{"compound": "Ni2Zn", "space_group": "P2/m", "method": "r²SCAN", "magnetization M [μB/atom]": 0.21}
{"compound": "ordered Hf2.5Zr2.5Sb3", "space_group": "Amm2", "method": "r²SCAN", "magnetization M [μB/atom]": 0.15}